Simulation summary

| compound | symmetry | system | method | work function Φ [eV] |
|---|---|---|---|---|
| CuAl2 | #47 | (110) surface plane, slab thickness = 4.3 Å | PBEsol | 4.44 |